Simulation summary

Task: estimate the r2SCAN with a full core hole result for an O atom (neighbours Ga at 1.91 Å (which has 5 O), Zn at 2.11 Å (4 O), In at 2.12 Å (6 O), In at 2.44 Å (6 O)) in amorphous form of InGaZnO4 (defect-free, melt-quenched sample 7, broadened by 1 eV, energy scale aligned to the experimental peak of ZnO) (remark: not checked against measurements; a learned potential made the glass).
Answer: absolute height of the 1st of 3 peaks in the oxygen K-edge absorption spectrum 1.05 Mb, peak absorption cross section at the oxygen K edge (2nd peak out of 3) 1.00 Mb and oxygen K-edge X-ray absorption cross section at peak 3 of 3 0.26 Mb